At the DFT-HSE06 level, the (010) BaMnF$_{4}$ surface (Cmc2$_{1}$, #36) (15.1 Å film) (remark: not the ground state) shows an avg. NN distance r$_{NN}$ of 2.176 angstrom, a separation of the film's two opposite outermost atomic planes of 13.58 angstrom and a separation of the closest pair of atoms of 2.042 angstrom.
According to DFT-r2SCAN, the (010) surface of Sc6Cu5Zn (Cmmm) (13.7 Å film) has an avg. NN distance r$_{NN}$ of 2.689 angstrom, a separation of the film's two opposite outermost atomic planes of 11.72 angstrom and a separation of the closest pair of atoms of 2.641 angstrom.
According to DFT-PBEsol, the (010) surface of La3Co2Ge4 (C2/m) (4.2 Å film) has an avg. NN distance r$_{NN}$ of 2.407 angstrom, a separation of the film's two opposite outermost atomic planes of 3.045 angstrom and a separation of the closest pair of atoms of 2.250 angstrom.
At the DFT-PBEsol level, the (100) surface of CoPdNi2 (I-4m2) (7.1 Å film) shows an avg. NN distance r$_{NN}$ of 2.445 angstrom, a separation of the film's two opposite outermost atomic planes of 5.564 angstrom and a separation of the closest pair of atoms of 2.395 angstrom.
At the DFT-r2SCAN level, the (100) VGa$_{3}$ surface (I4/mmm, #139) (7.4 Å film) shows an avg. NN distance r$_{NN}$ of 2.609 angstrom, a separation of the film's two opposite outermost atomic planes of 5.815 angstrom and a separation of the closest pair of atoms of 2.538 angstrom.
According to DFT-PBEsol, a (001) film of Sr2NF (about 13 Å thick, with Cl for the outermost F) has an avg. NN distance r$_{NN}$ of 2.555 angstrom, a height difference Δz between the highest and lowest atoms of 12.07 angstrom and a first-neighbor distance from a substitutional site to the film's host atoms of 2.919 angstrom.
According to DFT-r2SCAN, the (010) Ba$_{2}$PtSi surface (Amm2, #38) (7.5 Å film) has an avg. NN distance r$_{NN}$ of 2.754 angstrom, a separation of the film's two opposite outermost atomic planes of 5.364 angstrom and a separation of the closest pair of atoms of 2.341 angstrom.
At the DFT-r2SCAN level, the (010) surface of Ba2Al (C2/m) (4.5 Å film) shows an avg. NN distance r$_{NN}$ of 3.076 angstrom, a separation of the film's two opposite outermost atomic planes of 3.457 angstrom and a separation of the closest pair of atoms of 2.566 angstrom.
According to DFT-r2SCAN, the (001) surface of CaNiGa2 (Cmcm) (10.3 Å film) has an avg. NN distance r$_{NN}$ of 2.495 angstrom, a separation of the film's two opposite outermost atomic planes of 9.267 angstrom and a separation of the closest pair of atoms of 2.368 angstrom.
At the DFT-r2SCAN level, the (100) SrRuSi$_{3}$ surface (I4mm, #107) (4.2 Å film) shows an avg. NN distance r$_{NN}$ of 2.531 angstrom, a separation of the film's two opposite outermost atomic planes of 2.597 angstrom and a separation of the closest pair of atoms of 2.337 angstrom.
According to DFT-r2SCAN, the (110) Sc$_{3}$MnNi$_{2}$ surface (P4/mmm, #123) (8.8 Å film) has an avg. NN distance r$_{NN}$ of 2.613 angstrom, a separation of the film's two opposite outermost atomic planes of 6.821 angstrom and a separation of the closest pair of atoms of 2.526 angstrom.
According to DFT-PBEsol, the (0001) surface of Pd2TeSe6 (P-31m) (14.5 Å film) has an avg. NN distance r$_{NN}$ of 2.568 angstrom, a separation of the film's two opposite outermost atomic planes of 12.33 angstrom and a separation of the closest pair of atoms of 2.522 angstrom.
At the DFT-PBEsol level, the (010) EuCl$_{2}$ surface (Pnma, #62) (4.4 Å film) shows an avg. NN distance r$_{NN}$ of 2.838 angstrom, a separation of the film's two opposite outermost atomic planes of 2.754 angstrom and a separation of the closest pair of atoms of 2.838 angstrom.
At the DFT-r2SCAN level, the (010) Rh$_{2}$Ni surface (Pmmn, #59) (9.2 Å film) shows an avg. NN distance r$_{NN}$ of 2.526 angstrom, a separation of the film's two opposite outermost atomic planes of 7.372 angstrom and a separation of the closest pair of atoms of 2.468 angstrom.
According to DFT-r2SCAN, the (010) surface of Ag2In (Pnma) (4.2 Å film) has an avg. NN distance r$_{NN}$ of 2.864 angstrom, a separation of the film's two opposite outermost atomic planes of 3.155 angstrom and a separation of the closest pair of atoms of 2.820 angstrom.
At the DFT-HSE06 level, the (010) surface of CdSnZnO3 (P21/m) (6.6 Å film) shows an avg. NN distance r$_{NN}$ of 2.011 angstrom, a separation of the film's two opposite outermost atomic planes of 4.200 angstrom and a separation of the closest pair of atoms of 1.927 angstrom.
According to DFT-r2SCAN, the (101) NbPd surface (P4/mmm, #123) (9.2 Å film) has an avg. NN distance r$_{NN}$ of 2.765 angstrom, a separation of the film's two opposite outermost atomic planes of 6.907 angstrom and a separation of the closest pair of atoms of 2.752 angstrom.
At the DFT-r2SCAN level, the (10$\bar{1}$0) IrZnGa surface (P$\bar{6}$2m, #189) (20.5 Å film) shows an avg. NN distance r$_{NN}$ of 2.564 angstrom, a separation of the film's two opposite outermost atomic planes of 18.49 angstrom and a separation of the closest pair of atoms of 2.475 angstrom.
At the DFT-r2SCAN level, the (100) ScPd$_{7}$Ga$_{2}$ surface (I4/mmm, #139) (8.0 Å film) shows an avg. NN distance r$_{NN}$ of 2.544 angstrom, a separation of the film's two opposite outermost atomic planes of 6.164 angstrom and a separation of the closest pair of atoms of 2.479 angstrom.
At the DFT-r2SCAN level, the (101) surface of BaFe2Si2 (I4/mmm) (7.6 Å film) shows an avg. NN distance r$_{NN}$ of 2.509 angstrom, a separation of the film's two opposite outermost atomic planes of 5.727 angstrom and a separation of the closest pair of atoms of 2.289 angstrom.
According to DFT-r2SCAN, the (11$\bar{2}$0) LaGa$_{2}$Si$_{2}$ surface (P$\bar{3}$m1, #164) (12.8 Å film) has an avg. NN distance r$_{NN}$ of 2.607 angstrom, a separation of the film's two opposite outermost atomic planes of 10.88 angstrom and a separation of the closest pair of atoms of 2.449 angstrom.
At the DFT-PBEsol level, a slab cut parallel to the (101) plane of TiBi$_{2}$ (about 9 Å thick, with As for the outermost Bi) shows an avg. NN distance r$_{NN}$ of 2.708 angstrom, a height difference Δz between the highest and lowest atoms of 6.688 angstrom and a first-neighbor distance from a substitutional site to the film's host atoms of 2.505 angstrom.
According to DFT-r2SCAN, the (010) UReB$_{4}$ surface (Cmmm, #65) (4.6 Å film) has an avg. NN distance r$_{NN}$ of 1.999 angstrom, a separation of the film's two opposite outermost atomic planes of 3.472 angstrom and a separation of the closest pair of atoms of 1.719 angstrom.
At the DFT-PBEsol level, the (010) Mn$_{3}$Fe$_{2}$Co surface (Cmm2, #35) (7.9 Å film) (remark: doubtful) shows an avg. NN distance r$_{NN}$ of 2.338 angstrom, a separation of the film's two opposite outermost atomic planes of 6.371 angstrom and a separation of the closest pair of atoms of 2.241 angstrom.
According to DFT-HSE06, the (100) SrBe$_{2}$N$_{2}$ surface (I4/mcm, #140) (8.4 Å film) has an avg. NN distance r$_{NN}$ of 1.761 angstrom, a separation of the film's two opposite outermost atomic planes of 7.201 angstrom and a separation of the closest pair of atoms of 1.499 angstrom.
At the DFT-r2SCAN level, the (100) Ag$_{3}$Cu surface (P4/nmm, #129) (5.7 Å film) shows an avg. NN distance r$_{NN}$ of 2.674 angstrom, a separation of the film's two opposite outermost atomic planes of 4.763 angstrom and a separation of the closest pair of atoms of 2.448 angstrom.
At the DFT-r2SCAN level, the (11$\bar{2}$0) La$_{2}$GaTe surface (R$\bar{3}$m, #166) (6.5 Å film) shows an avg. NN distance r$_{NN}$ of 2.988 angstrom, a separation of the film's two opposite outermost atomic planes of 5.266 angstrom and a separation of the closest pair of atoms of 2.545 angstrom.
According to DFT-r2SCAN, the (10$\bar{1}$0) Mg$_{3}$PtAl$_{3}$Ge$_{2}$ surface (P$\bar{6}$2m, #189) (11.7 Å film) has an avg. NN distance r$_{NN}$ of 2.608 angstrom, a separation of the film's two opposite outermost atomic planes of 10.24 angstrom and a separation of the closest pair of atoms of 2.506 angstrom.
At the DFT-r2SCAN level, the (001) SrNi$_{2}$Ga$_{2}$ surface (Fddd, #70) (9.4 Å film) shows an avg. NN distance r$_{NN}$ of 2.474 angstrom, a separation of the film's two opposite outermost atomic planes of 8.319 angstrom and a separation of the closest pair of atoms of 2.289 angstrom.
According to DFT-r2SCAN, the (11$\bar{2}$0) Y$_{2}$PtTe surface (R3m, #160) (10.3 Å film) has an avg. NN distance r$_{NN}$ of 2.820 angstrom, a separation of the film's two opposite outermost atomic planes of 8.810 angstrom and a separation of the closest pair of atoms of 2.665 angstrom.
According to DFT-r2SCAN, the (110) Nb$_{3}$In surface (P4/mmm, #123) (9.6 Å film) has an avg. NN distance r$_{NN}$ of 2.774 angstrom, a separation of the film's two opposite outermost atomic planes of 7.997 angstrom and a separation of the closest pair of atoms of 2.701 angstrom.
According to DFT-HSE06, the (110) Fr$_{2}$NaInF$_{6}$ surface (Fm$\bar{3}$m, #225) (12.7 Å film) has an avg. NN distance r$_{NN}$ of 2.302 angstrom, a separation of the film's two opposite outermost atomic planes of 12.22 angstrom and a separation of the closest pair of atoms of 2.030 angstrom.